Calculated properties

Crystal  Symmetry  Theory  Electronic DOS in a window of about ±0.2 eV centered on the Fermi energy [states/eV per atom]  Polycrystalline shear modulus in the Voigt-Reuss-Hill approximation [GPa]  VRH Young's modulus [GPa]  Poisson's ratio (Voigt–Reuss–Hill average)  Longitudinal wave speed c_L in a polycrystal [km s⁻¹]  Transverse sound velocity v_t of the polycrystalline aggregate [km s⁻¹]
ordered CaGa1.5Al0.5  Cm, No. 8  GGA-PBEsol  0.351  36.88  90.55  0.228  4.987  2.961